Computed values

antiparallel bilayer of GaSe-type InS on ZrSe2 in AbC CbbC stacking, stacking listed bottom to top, anions in uppercase, layers strained to a common in-plane lattice constant
functional: HSE06-D3(BJ) on r²SCAN+rVV10 geometries
remark: not checked against measurements; sensitive to the layer spacing, which this method didn't relax
energy relative to AbC AccA stacking: 121.61 meV per unit cell